Calculated properties

PET-MAD-S 1.6 (machine-learned potential) run on Ga2AlAs3 (gallium aluminum arsenide) (P3m1) finished: c44 = 35.30 GPa
HSE06@PBE run on K2BaSnO4 (potassium barium tin oxide) (C2/m), +3.6% biaxial strain in the (100) plane finished: calculated band gap = 3.04 eV
GW (G0W0@PBE) run on In2GaAlP4 (indium gallium aluminum phosphide) (R3m) finished: calculated band gap = 1.64 eV [lab value: Al0.25Ga0.25In0.5P (alloy, F-43m): band gap 2.25 eV (disordered alloy, at direct-indirect crossover composition)]
HSE03 run on Cd8Se3Te5 (Pm) finished: calculated minimum direct band gap = 0.952 eV
LDA run on In4GaAlN6 (indium gallium aluminum nitride) (P3m1) (remark: doubtful: the gap is so narrow that the bands may be inverted) finished: me* = 0.05 mₑ
PBEsol run on V2MoSe6 (vanadium molybdenum selenide) (P42/mnm) finished: ΔEf = -0.48 eV atom⁻¹
PBE run on zinc-blende cadmium sulfide, at 3 GPa (remark: doubtful) finished: static dielectric constant ε0 = 9.5 [lab value: CdS (P63mc) at ambient pressure: static permittivity 9.53 (single crystal, SAW substrate)]
r2SCAN run on intermetallic Be5Sc (P6/mmm), -1.5% biaxial strain in the (0001) plane finished: strain perpendicular to the (0001) plane = 0.562 %
PBE0@PBE run on Ga2SeS (P-6m2) finished: calculated minimum direct band gap = 2.544 eV
PBE run on Al2AsSb (P-4m2) finished: volume = 26.7 Å³/atom
PBEsol run on Cd3S2Se (P3m1), -3% biaxial strain in the (10-10) plane finished: me* = 0.10 mₑ
r2SCAN run on GeSi5 (P31m) finished: volume = 20.5 Å³/atom